Compound	System	Method	Remark	Result
the aqueous cleavage of the Si-H bond of SiH(SiH3)2-H (a cluster model of silicon) by water (helped by H3PO4)	3 further explicit waters, etchant at 1 mol/L, direct path with no adduct	PBE0-D3(BJ)/SMD//B3LYP-D4	this method missed its lab check	Gibbs free energy of activation ΔG‡ at 25 °C for the greatest climb from the reactants or any previously reached minimum 122.1 kJ/mol; log10 of the per-bond transition state theory rate in s⁻¹ at 25 °C in 1 M etchant -8.6
reaction Ni(dmap)2(g) + 6 SiH2Cl2(g) → NiSi2(s) + 2 CH3N(CH3)CH2C(CH3)O(g) + 4 SiHCl3(g) + 5 H2(g)	dmap: 1-dimethylamino-2-propoxide	CCSD(T) with measured sublimation enthalpies and rev-vdW-DF2's formation energy of the solid	-	reaction enthalpy ΔH at T = 298 K -0.31 eV
Si(001) channel with Al-doped HfO2/SiO2 as gate dielectric	Al atom (bonded to 4 O at 1.73 to 1.82 Å; 0.9 Å into the amorphous HfO2 from the SiO2/HfO2 interface nearest the channel's lower face) in a stack	PBEsol ΔSCF on HSE06 geometries	atoms' shifts narrowly missed their lab check; one small model of the interface; a final state kept from drawing electrons into an empty level	XPS binding energy of Al 2p from the silicon valence-band edge, calibrated to a single measured peak 75.97 eV
c-In2O3	point defect N_O, ground-state configuration in each charge state	r²SCAN	the supercell may bias an open shell's anisotropy; not checked against measurements	min. slope of formation energy vs. (001) biaxial tensile strain across orientational variants of the defect, q = +2, E_F = VBM -117 meV/%; biaxial strain coefficient of the defect formation energy ((001) plane, tensile positive), highest value over all orientations, charge state +2, Fermi energy at the valence-band edge -10 meV/%; strain derivative of the defect formation energy for uniaxial stress along [110] (tensile strain positive), charge state +2, E_F at the VBM, minimum over defect orientations -48 meV/%; strain coefficient of the formation energy (tension positive) for uniaxial loading along [110] with free lateral relaxation, most positive over orientations, charge +2, Fermi level at E_V 34 meV/%